Simulation summary

When a (100) slab of tantalum vanadium oxide TaVO4 (Cmmm) (13.1 Å thick) is calculated with CHGNet 0.3.0 (machine-learned potential), the surface formation energy is 0.95 J/m^2.